DFT results

compound & symmetry & case & theory & remark & formation energy [eV] \\
\hline
Ge7S3Se4 & Cm & neutral H interstitial, 42-atom cell, from the pure elements & r²SCAN & doubtful: it includes the strain energy of another functional's geometry & 1.7 \\